Calculated properties

1. ilmenite-type zinc metasilicate [R-3]: r2SCAN (remark: doubtful: it includes the strain energy of another functional's geometry) formation energy per atom -2.4 eV atom⁻¹; vs expt.: ZnSiO3 (orthorhombic, Pbca): formation enthalpy -1232 kJ/mol
2. Cd4Pb2S5Se [P3m1]: LDA formation energy per atom -0.6 eV atom⁻¹
3. MoN2Zr [P-3m1]: SCAN (remark: doubtful: it includes the strain energy of another functional's geometry) formation energy per atom -1.0 eV atom⁻¹
4. GeSi2C2 [R3m]: PET-OMAD-S (machine-learned potential) formation energy per atom 0.2 eV atom⁻¹
5. LaLu2O6Y [R32]: vdW-DF-C09 (remark: doubtful: it includes the strain energy of another functional's geometry) formation energy per atom -3.8 eV atom⁻¹
6. Al2O6SnSr [R32]: SCAN (remark: doubtful: it includes the strain energy of another functional's geometry) formation energy per atom -2.8 eV atom⁻¹
7. TiMo2TaTe8 [Pmm2]: LDA (remark: doubtful: it includes the strain energy of another functional's geometry) formation energy per atom -0.4 eV atom⁻¹
8. Hf2Ta [P-3m1]: LDA (remark: doubtful: it includes the strain energy of another functional's geometry) formation energy per atom 0.2 eV atom⁻¹
9. La2FeTiO6 [Fm-3m]: PBEsol formation energy per atom -2.9 eV atom⁻¹
10. Zr6AlSiC4 [P-6m2]: PBEsol formation energy per atom -0.9 eV atom⁻¹
11. STaTe [P-6m2]: PET-OMat-S (machine-learned potential) (remark: doubtful: it includes the strain energy of another functional's geometry) formation energy per atom -0.6 eV atom⁻¹
12. SSeTe2Zn4 [R3m]: PET-OMAD-S (machine-learned potential) formation energy per atom -0.5 eV atom⁻¹
13. NiMnSb [I-4m2]: PBEsol (remark: not the ground state) formation energy per atom -0.1 eV atom⁻¹
14. N4Nb2TaTi [R3m]: LAK (remark: doubtful: it includes the strain energy of another functional's geometry) formation energy per atom -1.2 eV atom⁻¹
15. As3In4Sb [P-43m]: PBE formation energy per atom -0.2 eV atom⁻¹
16. S3SeSnW [Ima2]: PBEsol formation energy per atom -0.4 eV atom⁻¹
17. CN2Ta2Ti [P-3m1]: PBE (remark: doubtful: it includes the strain energy of another functional's geometry) formation energy per atom -1.1 eV atom⁻¹
18. LaInPb [I41md]: LDA (remark: doubtful: it includes the strain energy of another functional's geometry) formation energy per atom -0.4 eV atom⁻¹
19. Pb4SSe3 [P4/mmm]: PET-OMAD-S (machine-learned potential) formation energy per atom -0.5 eV atom⁻¹
20. Ba2BiNbO6 [Amm2]: r2SCAN formation energy per atom -2.6 eV atom⁻¹
21. MgIn2Se4 [Fd-3m]: PW91 (remark: doubtful: it includes the strain energy of another functional's geometry) formation energy per atom -0.8 eV atom⁻¹
22. GeO2Sn [Pnma]: rev-vdW-DF2 formation energy per atom -1.3 eV atom⁻¹
23. B4CHf5 [R-3m]: PBE (remark: doubtful: it includes the strain energy of another functional's geometry) formation energy per atom -0.5 eV atom⁻¹
24. CaGa2Se4 (calcium selenogallate) [I-4]: PET-OMAD-S (machine-learned potential) formation energy per atom -0.9 eV atom⁻¹
25. BiMnO3 (bismuth manganite) [R3]: PBE (remark: not the ground state) formation energy per atom -1.4 eV atom⁻¹
26. Co2Cr3O8 [P63mc]: PBE+U formation energy per atom -1.8 eV atom⁻¹
27. Re2S3Te [P3m1]: LDA (remark: doubtful: it includes the strain energy of another functional's geometry) formation energy per atom -0.3 eV atom⁻¹
28. Cd4HgS5 [P3m1], ordering with P3m1 symmetry, 20% of pairs unlike: PBEsol formation energy per atom -0.5 eV atom⁻¹
29. Pt2ZnAg [P4/mmm]: PBE formation energy per atom -0.2 eV atom⁻¹
30. Ag2AlGaO4 [C2/m]: LDA (remark: doubtful: it includes the strain energy of another functional's geometry) formation energy per atom -1.8 eV atom⁻¹
31. S2Se2SnW, two-dimensional (2D) nanosheet: PET-MAD-S 1.6 (machine-learned potential) formation energy per atom -0.3 eV atom⁻¹
32. PtS4Sn [P-3m1]: rev-vdW-DF2 formation energy per atom -0.5 eV atom⁻¹